Computed values

(112̄0)-oriented hexagonal ordered FeSe₀.₅Te₀.₅ surface [No. 187], film thickness 3.9 Å
functional: DFT (PBEsol)
surface formation energy: 0.49 J m⁻²

rhombohedral ordered Sn₀.₂₅Ge₀.₆₂₅Si₀.₁₂₅ [No. 160], neutral Ge vacancy (V_Ge) (site 1 of 5), calculated in a cell of 32 atoms
functional: DFT-LDA
DOS near E_F (about ±0.4 eV): 0.220 states/eV per atom

TiNbSi4 [F222], (110) surface, 8.4 Å film
functional: r2SCAN+rVV10
work function Φ: 4.30 eV

monoclinic Zr₂TiSe₆ [No. 12], isolated sheet, layer count 1
functional: DFT-LDA
electron affinity (EA): 5.56 eV